Simulation summary

In4AlP2Sb3 (space group C2)
functional: DFT-PBEsol
calculated E_gap: 0.28 eV

Sc5As4S (space group I4/mmm)
functional: HLE17
calculated E_gap: 0.00 eV

InSbTe2 (space group C2/m)
functional: DFT-PBEsol
calculated E_gap: 0.00 eV

Sn2As2Te5 (space group P3m1), P3m1 order with 36% unlike pairs
functional: DFT-HSE06
calculated E_gap: 0.00 eV